{"formula": "Cs2SnBr2Cl2I2", "sg": "Fmmm", "xc": "r²SCAN", "ΔH_mix relative to Cs2SnBr4I2 (I4/mmm) and Cs2SnCl4I2 (I4/mmm) [meV atom⁻¹]": 2.806}